Simulation summary

## cubic yttrium(III) oxide, N_O-Al_Y pair, charge -1, on the Y site with 6 O at 2.25 to 2.33 Å, atom: Al with 3 O at 1.87 to 1.94 Å and 1 N at 1.91 Å, part of the defect
r2SCAN ΔSCF results
remark: such values missed their lab check, which had only other elements
core-level Al 2p binding-energy shift (relative to Al on Y's site at charge 0): -0.88 eV
initial-state part of the Al 2p shift (relative to Al on Y's site at charge 0): -0.68 eV
final-state (screening) part of the Al 2p shift (relative to Al on Y's site at charge 0): -0.20 eV

## 2H-aluminum nitride, O_N-Hf_Al pair, charge -2, atom: Al with 1 O at 1.88 Å and 3 N at 1.95 to 1.97 Å, 1.9 Å from the defect
r2SCAN ΔSCF results
remark: such values missed their lab check, which had only other elements
core-level Al 2p binding-energy shift (relative to the perfect crystal): -1.43 eV
initial-state part of the Al 2p shift (relative to the perfect crystal): -0.94 eV
final-state (screening) part of the Al 2p shift (relative to the perfect crystal): -0.49 eV

## Al2O3 on 4H-SiC(0001), Al atom (bonded to 1 O at 1.82 Å, 1 C at 2.04 Å and 2 Al at 2.49 to 2.52 Å; 1.2 Å from the defect's centre; 1.2 Å into the amorphous Al2O3 from the interface at the C face (000-1) of 4H-SiC) at an O vacancy (charge -2; 1.8 Å into the amorphous Al2O3 from the interface at the C face (000-1) of 4H-SiC) in a stack
PBEsol ΔSCF on HSE06 geometries results
remark: atoms' shifts narrowly missed their lab check; one small model of the interface; the frozen core made Al's shifts 12% off in test molecules
core-level Al 2p binding-energy shift (relative to the same atom without the defect): -3.02 eV
initial-state part of the Al 2p shift (relative to the same atom without the defect): -2.26 eV
final-state (screening) part of the Al 2p shift (relative to the same atom without the defect): -0.76 eV

## quartz (silicon dioxide) (P3_221), Cu_i-Al_Si pair, charge 0, atom: Al with 4 O at 1.70 to 1.78 Å, part of the defect
HSE06 ΔSCF on r2SCAN geometries results
remark: such values missed their lab check, which had only other elements
core-level Al 2p binding-energy shift (relative to Al on Si's site at charge -1): 1.45 eV

## Al2O3 layer on the (0001) surface of Al0.25Ga0.75N, Al atom (bonded to 1 H at 1.60 Å and 3 O at 1.72 to 1.80 Å; bonded to the added H; 4.3 Å into the amorphous Al2O3 from the interface at the Ga face (0001) of Al0.25Ga0.75N) at interstitial H (charge -1; 3.4 Å into the amorphous Al2O3 from the interface at the Ga face (0001) of Al0.25Ga0.75N) in a stack
PBEsol ΔSCF on HSE06 geometries results
remark: atoms' shifts narrowly missed their lab check; one small model of the interface; the glass has partly ordered; the frozen core made Al's shifts 12% off in test molecules; includes this model's interface dipole
core-level Al 2p binding-energy shift (relative to the mean line inside the Al0.25Ga0.75N without the defect): 0.92 eV
initial-state part of the Al 2p shift (relative to the mean line inside the Al0.25Ga0.75N without the defect): 0.34 eV
final-state (screening) part of the Al 2p shift (relative to the mean line inside the Al0.25Ga0.75N without the defect): 0.58 eV

## hexagonal lanthanum(III) oxide (P-3m1), Zr_La-Al_La pair, charge +1, atom: Al with 4 O at 1.77 to 1.81 Å, part of the defect
r2SCAN ΔSCF results
remark: such values missed their lab check, which had only other elements
core-level Al 2p binding-energy shift (relative to Al on La's site at charge 0): 0.02 eV
initial-state part of the Al 2p shift (relative to Al on La's site at charge 0): 0.01 eV
final-state (screening) part of the Al 2p shift (relative to Al on La's site at charge 0): 0.01 eV

## amorphous Al2O3 on (-201) β-Ga2O3, Al atom (bonded to 2 F at 1.78 to 1.92 Å and 3 O at 1.78 to 1.83 Å; bonded to the added F; 0.6 Å into the amorphous Al2O3 from the interface) at an O vacancy with added 2 F (charge 0; 0.9 Å into the amorphous Al2O3 from the interface) in a stack
PBEsol ΔSCF on HSE06 geometries results
remark: atoms' shifts narrowly missed their lab check; one small model of the interface; the glass has partly ordered; the frozen core made Al's shifts 12% off in test molecules
core-level Al 2p binding-energy shift (relative to the mean line inside the amorphous Al2O3 without the defect): 0.46 eV
initial-state part of the Al 2p shift (relative to the mean line inside the amorphous Al2O3 without the defect): 0.46 eV
final-state (screening) part of the Al 2p shift (relative to the mean line inside the amorphous Al2O3 without the defect): 0.00 eV

## amorphous Al2O3 on an amorphous InGaZnO4 substrate, Al atom (bonded to 5 O at 1.78 to 1.93 Å; 4.7 Å from the defect's centre; 1.1 Å into the amorphous Al2O3 from the interface) at an O vacancy with added N (charge +5; 1.9 Å into the amorphous InGaZnO4 from the interface) in a stack
r2SCAN ΔSCF on HSE06 geometries results
remark: atoms' shifts narrowly missed their lab check; one small model of the interface; includes a wider rearrangement of the stack; an unsure alignment; atoms move off their sites; the passivant doesn't stay bonded at the defect; the frozen core made Al's shifts 12% off in test molecules
core-level Al 2p binding-energy shift (relative to the mean line inside the amorphous Al2O3 without the defect): 0.72 eV

## Al2SiO5 layer on the (0001) surface of GaN, Al atom (bonded to 5 O at 1.75 to 1.96 Å; bonded to the added O; 2.8 Å into the amorphous Al2SiO5 from the interface at the Ga face (0001) of GaN) at a Ga dangling bond (backed by three N) with added OH (charge 0; 0.2 Å into the amorphous Al2SiO5 from the interface at the Ga face (0001) of GaN) in a stack
r2SCAN ΔSCF on HSE06 geometries results
remark: atoms' shifts narrowly missed their lab check; one small model of the interface; the frozen core made Al's shifts 12% off in test molecules
core-level Al 2p binding-energy shift (relative to the mean line inside the amorphous Al2SiO5 without the defect): -0.80 eV

## HfZrO4 (HZO) (Pc), W_Hf-Al_Hf pair, polar orthorhombic phase, Hf and Zr in alternate (001) planes, charge +1, atom: Al with 6 O at 1.89 to 2.14 Å, part of the defect
r2SCAN ΔSCF results
remark: such values missed their lab check, which had only other elements
core-level Al 2p binding-energy shift (relative to Al on Hf's site at charge -1): 0.08 eV
initial-state part of the Al 2p shift (relative to Al on Hf's site at charge -1): 0.06 eV
final-state (screening) part of the Al 2p shift (relative to Al on Hf's site at charge -1): 0.02 eV

## α-aluminium oxide, Mg_Al-Cl_O pair, charge 0, atom: Al with 5 O at 1.78 to 2.01 Å and 1 Cl at 2.12 Å, 2.1 Å from the defect
HSE06 ΔSCF on r2SCAN geometries results
remark: such values missed their lab check, which had only other elements
core-level Al 2p binding-energy shift (relative to the perfect crystal): 0.07 eV

## monoclinic-phase HfO2(001) capacitor with Ti3AlC(001) electrodes, Al atom (bonded to 1 O at 1.86 Å and 6 Ti at 2.73 to 3.18 Å; 2.8 Å from the defect's centre; in the electrode's outer plane) at Si on Ti's site (in the electrode's outer plane) in a stack
PBEsol ΔSCF on r2SCAN geometries results
remark: atoms' shifts narrowly missed their lab check; one small model of the interface; atoms move off their sites; the stack's own moments are left out; the frozen core made Al's shifts 12% off in test molecules
core-level Al 2p binding-energy shift (relative to the mean line inside the electrode without the defect): 0.92 eV
initial-state part of the Al 2p shift (relative to the mean line inside the electrode without the defect): 0.88 eV
final-state (screening) part of the Al 2p shift (relative to the mean line inside the electrode without the defect): 0.04 eV